Simulation summary

According to r²SCAN, SiC₃O₈ [C2, No. 5] has an electron band mass of 2.86 m0.
At the HSE06 level, potassium nickel bromide (K₂NiBr₅) [I4mm, No. 107] shows an electron band mass of 1.45 m0.
At the HISS level, Mg2Pb4S3Se3 [Cm] shows an electron band mass of 0.29 m0.
According to HLE16, MgZn₄Te₃Se₂ [P1, No. 1] has an electron band mass of 0.19 m0.
According to HSE06, gallium aluminum antimonide (Ga₃Al₄Sb₇) [I4̄m2, No. 119] has an electron band mass of 0.10 m0.
According to PBEsol, BaGaPO [P3m1] has an electron band mass of 0.30 m0.
According to r²SCAN, NaC₂O₂ [C2/m, No. 12] (remark: doubtful) has an electron band mass of 2.96 m0.
According to r²SCAN, Mo₃S₃SeTe₂ [Cm, No. 8] has an electron band mass of 0.76 m0.
At the HSE06 level, Ag₂HgGeS₄ [I4̄, No. 82] shows an electron band mass of 0.16 m0.
At the PBEsol+D3 level, Zn₂GeSeS₃ [Cm, No. 8] (remark: doubtful) shows an electron band mass of 0.27 m0.
At the LDA level, GaPS2Se2 [C2] shows an electron band mass of 0.59 m0.
At the r²SCAN level, K₅AuO₂S [P4/mmm, No. 123] shows an electron band mass of 0.92 m0.
According to r²SCAN, K2MgSnTe4 [I-42m] has an electron band mass of 0.40 m0.
At the r²SCAN+D3(BJ) level, SrCu2O4 [I41/a] shows an electron band mass of 6.16 m0.
At the r²SCAN level, silver calcium gallium selenide (AgCa₂GaSe₄) [I4̄2m, No. 121] shows an electron band mass of 0.23 m0.
At the HSE06+D3(BJ) level, PSeBr [R3m, No. 160] shows an electron band mass of 0.45 m0.
According to HSE06+D3(BJ), Ti2Sn3S7Se3 [P3m1] has an electron band mass of 0.78 m0.
According to MS0, BSiSbN₄ [R3, No. 146] has an electron band mass of 0.65 m0.
According to PBEsol, sodium beryllium arsenide (NaBe₄As₃) [R3̄m, No. 166] has an electron band mass of 0.32 m0.
At the LDA level, Tl₂SBr₂Cl₄ [I4/mmm, No. 139] shows an electron band mass of 0.37 m0.
At the HSE06+D3(BJ) level, P₂SSe₂ [C2/m, No. 12] (remark: doubtful) shows an electron band mass of 0.31 m0.
At the r²SCAN level, rubidium magnesium silver telluride (RbMgAgTe₂) [I4̄m2, No. 119] shows an electron band mass of 0.19 m0.
At the r²SCAN level, LiCdPSe4 [I-4] shows an electron band mass of 1.16 m0.
At the r²SCAN level, strontium calcium selenide (SrCaSe₆) [P4̄, No. 81] shows an electron band mass of 0.60 m0.
At the TPSS level, Ba₃CaH₄N₄ [I4mm, No. 107] shows an electron band mass of 0.32 m0.
According to PBEsol, Cd₃SbBr₂Cl [Pm, No. 6] has an electron band mass of 0.14 m0.
According to PBEsol, Be₃CdS₂Se₂ [R3m, No. 160] has an electron band mass of 0.38 m0.
According to SCAN+rVV10, Hf2TiRu3Fe3Si3 [Imm2] (remark: doubtful) has an electron band mass of 1.09 m0.
According to r²SCAN, magnesium cadmium oxide (MgCdO₂) [I4̄2d, No. 122] has an electron band mass of 0.27 m0.
At the HISS+SOC level, yttrium gallium arsenide (Y₄GaAs₅) [Imm2, No. 44] shows an electron band mass of 1.17 m0.
At the PBEsol+U level, Pb2TiHfO6 [P4mm] (remark: doubtful) shows an electron band mass of 0.88 m0.
At the r²SCAN level, MgGa₂GeN₄ [I4̄2m, No. 121] shows an electron band mass of 0.20 m0.